Calculated properties

HSE06 (partly with r2SCAN force constants) + T-matrix and Boltzmann transport predicts that an iron-for-indium substitution in indium gallium zinc oxide in R3m (ordered model, charge +2, 3 unpaired electrons, no free-carrier scattering, 1e20 defects/cm³) (remark: the same calculation in r2SCAN missed its lab check on dopants that give free carriers; the defect's scattering is probably a little low; leaves out scattering by the defect's spin or reorientation; the change in the bonds probably reaches beyond the atoms calculated; the real, disordered material conducts heat much less well) has a mean phonon-defect scattering rate τ⁻¹ at a frequency of 0.5 THz of 0.037 ns⁻¹, a mean phonon-defect scattering rate τ⁻¹ at a frequency of 1 THz of 0.52 ns⁻¹, a mean phonon-defect scattering rate τ⁻¹ at a frequency of 1.5 THz of 2.6 ns⁻¹, a mean phonon-defect scattering rate τ⁻¹ at a frequency of 2 THz of 8.9 ns⁻¹, a mean phonon-defect scattering rate τ⁻¹ at a frequency of 3 THz of 59 ns⁻¹ and a mean phonon-defect scattering rate τ⁻¹ at a frequency of 4 THz of 100 ns⁻¹.